Simulation summary

Ti4NbN5 (space group I4/m)
functional: r²SCAN
calculated band gap Eg: 0.00 eV